DD-r2SCANH gives Cd2La3YO8 in Amm2 a photon energy at which the absorption coefficient reaches 10 μm⁻¹ of 5.420 eV, a power reflection coefficient at 589 nm of 13.09 %, a refractive index at a wavelength of 589 nm of 2.134, a k at 589 nm of 0.000, a refractive index at a wavelength of 193 nm of 2.816 and a k at 193 nm of 0.757.